Calculated properties

Compound  Space group  Functional  Stiffness matrix element C44 [GPa]  Stiffness matrix element C55 [GPa]  Stiffness matrix element C66 [GPa]  Stiffness matrix element C14 [GPa]  Stiffness matrix element C15 [GPa]  Stiffness matrix element C16 [GPa]
Mn3Nb(PO4)4  P1  r²SCAN+U  35.4  34.4  22.5  -0.9  1.5  -0.7